First-principles data

Task: estimate the rev-vdW-DF2 result for Ru(hfac)(CO)2* → Ru(CO)2* + hfac* on the Ru(0001) surface (hfac: hexafluoroacetylacetonate) (remark: this method missed its lab check; the saddle has no imaginary mode on a rigid slab; the barrier may be too low, as DFT didn't follow the whole path).
Answer: transition-state energy relative to the adsorbed reactant 0.63 eV